Task: estimate the Boltzmann equation in PET-MAD, on a structure that the potential relaxed and DFT didn't result for LaAl4Ac3O12 (space group #123) (temperature: 300, grain: 20).
Answer: lattice thermal conductivity along a at 300 K by the Boltzmann equation in a learned potential 11.22 W/(m K), lattice thermal conductivity along b at 300 K by the Boltzmann equation in a learned potential 11.22 W/(m K), lattice thermal conductivity along c at 300 K by the Boltzmann equation in a learned potential 12.89 W/(m K) and mean lattice thermal conductivity in grains of 20 nm at 300 K by the Boltzmann equation in a learned potential 5.78 W/(m K)